Calculated properties

Crystal; Symmetry; System; Functional; Result
GeSi₄; #119; -; DD-PBE0; computed smallest valence-to-conduction band gap at the same k-point 0.907 eV
Si3GeTe4I4; P1; -1.5% biaxial strain in the (010) plane; HSE06+D3(BJ); "computed smallest valence-to-conduction band gap at the same k-point 1.308 eV; E(ε) − E(0) 1.802 meV/atom; average in-plane normal stress (+ tensile, − compressive) -0.621 GPa"